Computed values

## superlattice built from repeated rutile TiO₂/SnO₂ (100) bilayers, 1 and 1 cation planes in turn, stress-free, space group Cmm2, the ideal rutile cell's axes, single domain at 0 K and fixed strain
PBEsol results
remark: the same calculation in r2SCAN+rVV10 missed its lab check; undoped rutile TiO2 comes out much too soft
average static permittivity ⟨ε_s⟩: 29.2
static permittivity ε_⊥ perpendicular to the layers: 22.6
static κ along the a axis: 22.6
static permittivity ε_b: 22.6
c-axis static dielectric constant: 42.4